Simulation summary

Calculations on tetragonal Zn$_2$SiO$_4$ in I$\bar{4}$2m, tetragonal with rigid-ion Morse (force field) yield a bulk modulus K of 112 GPa.
With DFT (PBEsol), we obtain for monoclinic BaNiPtP$_3$ in P2$_1$/c, monoclinic a crystal density of 6.422 g/cm³, an average distance from each atom to its closest neighbor of 2.364 Å, an a-axis length of 8.097 Å, a unit cell dimension b of 5.654 Å, a c of 11.38 Å and a β angle of the conventional unit cell of 106.0 deg.
Calculations on As$_{S}$ (site 4 of 7) in monoclinic In$_8$SeS$_7$ in Pm, monoclinic (site fraction 1/14) with hybrid DFT (HSE06) (remark: doubtful: it includes the strain energy of another functional's geometry) yield an energy of substitution of 2.1 eV.
Calculations on a neutral In vacancy (site 6 of 8) in In8P5As3 in P3m1 (48-atom cell) with r2SCAN+D3(BJ) (remark: doubtful: the moment doesn't fit the electron count, so bands are partly filled on this k-mesh) yield a M$_{tot}$ per cell of 2.034 μB and a highest spin moment of any atom of 0.327 μB.
Calculations on Mg3LaY2Zn6In3 in C2 with SOGGA yield an electronic density of states near the Fermi level (within about 0.4 eV) of 0.502 states/eV per atom.
Calculations on neutral Sn$_{Mg}$ (site 1 of 2) in monoclinic Mg$_2$SnZnO$_4$ in Pm, monoclinic (supercell size: 32 atoms) with DFT (PBEsol) yield a computed widest DOS gap near the Fermi level E$_F$ of 0.901 eV and a computed energy separation between the highest filled and lowest empty states of 0.901 eV.
Calculations on tetragonal La$_2$ScAg in P4mm, tetragonal with r2SCAN+SOC (remark: doubtful: it includes the strain energy of another functional's geometry) yield an enthalpy of formation of -0.1 eV atom⁻¹.
Calculations on Pt$_{Sn}$ in NiAs-type SnCu (site fraction 1/16) with mBEEF (remark: doubtful: it includes the strain energy of another functional's geometry) yield an energy of substitution of 0.6 eV.
Calculations on hexagonal Mg$_{15}$Mn in P$\bar{6}$m2, hexagonal with DFT (PBEsol) yield an electronic density of states near the Fermi level (within about 0.4 eV) of 0.479 states/eV per atom, a spin polarization near the Fermi level of -18.45 % and a highest spin moment of any atom of 3.876 μB.
Calculations on tetragonal V$_5$GaGe$_2$ in I4/mcm, tetragonal with PET-MAD-S 1.6 (machine-learned potential) yield a bulk modulus K of 167 GPa.
With hybrid DFT (HSE06), we obtain for neutral V$_{O}$ (site 1 of 2) in orthorhombic LiBC$_2$O$_4$F$_2$ in Cmcm, orthorhombic (supercell size: 40 atoms) a mean outward relaxation of the nearest neighbours around the defect of -0.266 Å and a maximum host-atom displacement of 0.539 Å.
With DFT (PBEsol), we obtain for tetragonal MoPtPdNi in P4mm, tetragonal an enthalpy of formation of -0.2 eV atom⁻¹.
Calculations on Cr$_{Y}$ in AlB2-type YB$_2$ (site fraction 1/8) with DFT (r2SCAN) yield an electronic density of states near the Fermi level (within about 0.4 eV) of 0.247 states/eV per atom, a spin polarization near the Fermi level of -12.93 %, a M$_{tot}$ per cell of 1.345 μB and a highest spin moment of any atom of 2.603 μB.
With DFT (LDA), we obtain for rhombohedral Ca$_2$Pt$_3$Cu in R$\bar{3}$m, rhombohedral an electronic density of states near the Fermi level (within about 0.4 eV) of 0.504 states/eV per atom.
Calculations on Si$_{Ga}$ in monoclinic La$_3$Co$_7$Ga$_2$ in C2/m, monoclinic (site fraction 1/6) with DFT (r2SCAN) (remark: doubtful) yield an energy of substitution of -0.4 eV.
Calculations on a neutral Ir-on-Zr antisite in Zr4MoIr3 in I4/mmm (32-atom cell, from the pure elements) with r2SCAN+D3(BJ)-ATM yield an E$_{form}$ of 2.4 eV.